Simulation summary

Formula; Symmetry; Case; Theory; Result
Cu2 Si2 Th1; I4/mmm, no. 139; -; r2SCAN; "temperature coefficient of resistivity at 300 K 0.37 % per K; resistivity ρ at T = 77 K 4.1 μΩ cm; 300 K resistivity of a 8 nm line along the most conductive of the three axes 46 μΩ cm; current-weighted electron mean free path at 300 K 9.7 nm; Drude scattering time τ at 300 K 14 fs; Wiedemann–Franz electronic thermal conductivity at 300 K 29 W/(m K)"
Ba3CoScO6; R-3c; at 300 K; r2SCAN+U; "κ_L along a 5.2 W/(m K); lattice thermal conductivity κ_l in the b direction 5.2 W/(m K); κ_ph ∥ c 12 W/(m K)"